r²SCAN gives B8CrV3 (No. 191) a density of states within about 0.4 eV of the Fermi level of 0.365 states/eV per atom, a spin polarisation near the Fermi level of -1.97 %, a highest zone-centre vibration of the computed cell of 929.0 cm⁻¹, a largest spin moment on one atom of 1.820 μB and an energy of mixing from VB2 and CrB2 in the P6/mmm structure of 1.568 meV/atom.